Simulation summary

| Compound | Space group | Theory | Formation energy [eV/atom] |
|---|---|---|---|
| SiGa | P6_3mc, no. 186 | DFT (PBE) | 0.33 |
| Tl2ZnSiS4 | C2/m, no. 12 | MACE-MPA-0 (machine-learned potential) | -0.42 |